With PET-OMat-S (machine-learned potential), we obtain for ordered Al<sub>0.375</sub>In<sub>0.125</sub>Ga<sub>0.5</sub>P<sub>0.75</sub>Sb<sub>0.25</sub> in Pm, #6 a polycrystalline longitudinal sound velocity of 5.350 km/s, an isotropic aggregate V<sub>S</sub> of 3.057 km/s and an elastic Debye temperature θ<sub>D</sub> of 352.6 K.
With HSE06, we obtain for the (110) surface plane of CoSn<sub>4</sub> in Ccce, #68 (film 5.4 angstroms in thickness) a mean density of states in a window of roughly ±0.2 eV centred on E<sub>F</sub> of 0.428 states/eV per atom.
Calculations on In<sub>2</sub>NiY in Cmcm, #63 with HSE06 yield a mean density of states in a window of roughly ±0.2 eV centred on E<sub>F</sub> of 0.384 states/eV per atom.
Calculations on Nb6Mo in C2/m with HSE06 (remark: doubtful: it includes the strain energy of another functional's geometry) yield an E<sub>form</sub> of -0.04 eV/atom.
With WC, we obtain for the (10-11) surface plane of 4H-Ge in P6<sub>3</sub>/mmc, #194 (7.6 Å layer with hydrogen surface passivation) a computed smallest valence-to-conduction band gap at the same k-point of 1.176 eV.
With HSEsol, we obtain for C<sub>8</sub>GdTi<sub>7</sub> in P4/mmm, #123 (distant dopant pair) a mean density of states in a window of roughly ±0.4 eV centred on E<sub>F</sub> of 0.158 states/eV per atom, a degree of spin polarisation around E<sub>F</sub> of -1.22 %, a total spin moment m<sub>s</sub> of the cell of 14 μ_B and a maximum spin magnetic moment on a single atom of 6.864 μ_B.
Calculations on Nb3AuN in R-3m with r2SCAN yield a mean density of states in a window of roughly ±0.4 eV centred on E<sub>F</sub> of 0.702 states/eV per atom.
With PBEsol, we obtain for the point defect N<sub>C</sub> in CSbTi<sub>2</sub> in R-3m, #166 (1 out of 7) a mean density of states in a window of roughly ±0.4 eV centred on E<sub>F</sub> of 0.809 states/eV per atom.
Calculations on Au<sub>6</sub>CsFrSe<sub>4</sub> in C2/m, #12 with GAM yield an electron effective mass m* of 0.48 mₑ.
With HSEsol, we obtain for the (10-10) surface plane of AgBiCa in P6<sub>3</sub>mc, #186 (film 8.3 angstroms in thickness) a computed energy band gap of 0.41 eV.
Calculations on the (10-10) surface of Sc3CoIn in P63/mmc (5.9 Å film) with r2SCAN yield an electron work function of 3.65 eV.
With r2SCAN, we obtain for the (100) surface plane of CaNi<sub>2</sub>O<sub>5</sub> in Pmmn, #59 (film 7.2 angstroms in thickness) an avg. NN distance r<sub>NN</sub> of 1.748 Å, an extent of the slab's atomic coordinates along the surface normal of 6.075 Å and a separation of the closest pair of atoms of 1.419 Å.
Calculations on Cl<sub>6</sub>InMgV in P312, #149 with mBEEF yield a computed energy band gap of 0.00 eV.
With LDA, we obtain for the point defect V<sub>Zr</sub><sup>0</sup> (site 2 of 2) in C<sub>2</sub>InSeZr<sub>4</sub> in P-6m2, #187 (relative to the pure elements, supercell of 32 atoms) (remark: doubtful: it includes the strain energy of another functional's geometry) a ΔE<sub>f</sub> of 5.72 eV.
With r2SCAN, we obtain for the point defect V<sub>H</sub><sup>0</sup> (site 1 of 2) in H<sub>3</sub>RbSi in P2<sub>1</sub>/m, #11 (supercell of 30 atoms) a computed largest spacing between adjacent energy levels near the Fermi level of 1.505 eV and a computed ε(lowest unoccupied) − ε(highest occupied) of 1.505 eV.
With optPBE-vdW, we obtain for the (101) surface plane of MoRu<sub>4</sub>Ti<sub>5</sub> in P4/mmm, #123 (film 12.0 angstroms in thickness) an electron work function of 3.94 eV.